DFT results

compound  space group  method  remark  mixing enthalpy with respect to P2/m Li<sub>2</sub>ThGeSe<sub>4</sub> and P2/m Li<sub>2</sub>ThGeS<sub>4</sub> [meV/atom]
Li<sub>2</sub>ThGeSeS<sub>3</sub>  Pm  HSE06  doubtful: the cell and its end members may not have kept one structure  6.962
Li<sub>2</sub>ThGeSe<sub>2</sub>S<sub>2</sub>  P2/m  r2SCAN  doubtful: the cell and its end members may not have kept one structure  27.63